Computed values

Ca4Zr4SnGe7O28 [P1]
functional: r2SCAN
net magnetic moment μ: 0.0 μB per atom